Calculated properties

B2NP (space group Pmc21) by PBEsol (remark: doubtful) -> mean electronic relative permittivity 9.824, mean lattice thermal conductivity at 300 K 149.1 W/(m K), mean lattice thermal conductivity at 300 K with a single isotope of each element 159.3 W/(m K), long-wavelength refractive index (mean over directions) 3.134